Calculated properties

We ran TPSS on ordered Si2.5Ge0.5N4 (R-3m, no. 166) (remark: doubtful: it includes the strain energy of another functional's geometry) and found that its energy of formation is -0.84 eV/atom.